Computed values

Within RPBE//r²SCAN+rVV10, the reaction Zn(acnac)* + F* + Hacnac(g) → Zn(acnac)2* + HF(g) (acnac = 4-iminopent-2-en-2-olate) at a top Zn atom (originally bonded to 5 F) on (110) facet of ZnF2 (1.65 nm² cell) (remark: not checked against measurements; a state may be metastable) is found to have a reaction energy of the ligand's uptake of 1.88 eV.
Within rev-vdW-DF2//r²SCAN+rVV10, the reaction Hf(C2H5)3* + F* + C2H6(g) → Hf(C2H5)4* + HF(g) at a top Hf atom (originally bonded to 6 F; already out on the surface, 6.3 Å from its lattice site) on F-terminated m-HfO2(-111) (18.3 F nm⁻²) (in a rebuilt form of the surface, 1.31 nm² cell) (remark: not checked against measurements; includes a rearrangement of the surface; the surface has many rebuilt forms, and lower ones may exist; the surface is metastable, as it has a lower form) is found to have a reaction energy of the ligand's uptake of 3.06 eV.
Within RPBE//r²SCAN+rVV10, the reaction ZrH2* + F* + H2(g) → ZrH3* + HF(g) at a top Zr atom (originally bonded to 6 F) on β-ZrF4(-111) slab (1.80 nm² cell) (remark: not checked against measurements) is found to have a reaction energy of the ligand's uptake of 1.73 eV.
Within rev-vdW-DF2//r²SCAN+rVV10, the reaction Ga* + PMe3(g) → Ga(PMe3)* at the added Ga atom (originally bonded to 6 F) on GaF3(01-12) carrying one additional GaF3 formula unit (2.01 nm² cell) (remark: not checked against measurements; a state may be metastable) is found to have a reaction energy of the ligand's uptake of -2.08 eV.
Within rev-vdW-DF2//r²SCAN+rVV10, the reaction Mg* + F* + CH3COOH(g) → Mg(CH3COO)* + HF(g) at a top Mg atom (originally bonded to 5 F) on (110) facet of MgF2 (1.58 nm² cell) (remark: not checked against measurements) is found to have a reaction energy of the ligand's uptake of -0.37 eV.
Within r²SCAN+rVV10, the reaction Hf* + F* + SiH4(g) → HfH* + SiH3F(g) at a top Hf atom (originally bonded to 6 F) on (-111) facet of HfF4 (1.78 nm² cell) (remark: not checked against measurements) is found to have a reaction energy of the ligand's uptake of 0.96 eV.
The reaction Al(CH3)* + F* + CH4(g) → Al(CH3)2* + HF(g) at a top Al atom (originally bonded to 6 F) on α-AlF3(01-12) at its sixfold site (1.92 nm² cell) was studied in ωB97M-V//r²SCAN+rVV10 (remark: not checked against measurements), where its reaction energy of the ligand's uptake equals 3.10 eV.
The reaction Sc(HCOO)2* + F* + HCOOH(g) → Sc(HCOO)3* + HF(g) at a top Sc atom (originally bonded to 6 F) on ScF3 (100) facet at its site of sixfold coordination (1.62 nm² cell) was studied in RPBE//r²SCAN+rVV10 (remark: not checked against measurements; a state may be metastable), where its reaction energy of the ligand's uptake equals 0.69 eV.
Within rev-vdW-DF2//r²SCAN+rVV10, the reaction Fe(NH3)* + NH3(g) → Fe(NH3)2* at a top Fe atom (originally bonded to 5 Cl) on (10-14) facet of FeCl2 (1.50 nm² cell) (remark: not checked against measurements; its electronic state is in doubt) is found to have a reaction energy of the ligand's uptake of -0.77 eV.
Within RPBE//r²SCAN+rVV10, the reaction Al(NMe2)2* + F* + HNMe2(g) → Al(NMe2)3* + HF(g) at a top Al atom (originally bonded to 3 F and 3 O) on fluorinated α-phase Al2O3(0001) with 10.2 F per square nanometre (in a rebuilt form of the surface, 1.37 nm² cell) (remark: not checked against measurements; a state may be metastable; the surface has many rebuilt forms, and lower ones may exist) is found to have a reaction energy of the ligand's uptake of 2.33 eV.
The reaction Zr* + F* + HBr(g) → ZrBr* + HF(g) at the added Zr atom (originally bonded to 6 F) on β-ZrF4(100) with one added ZrF4 unit (1.54 nm² cell) was studied in HSE06-D3(BJ)//r²SCAN+rVV10 (remark: not checked against measurements), where its reaction energy of the ligand's uptake equals 0.17 eV.
The reaction Ge(hfac)* + Hhfac(g) → Ge(hfac)2* + H* (on O) at a top Ge atom (originally bonded to 5 O) on (110)-oriented rutile GeO2 with a bare surface (1.43 nm² cell) was studied in ωB97M-V//r²SCAN+rVV10 (remark: not checked against measurements; a state may be metastable; sensitive to the slab's thickness), where its reaction energy of the ligand's uptake equals 0.36 eV.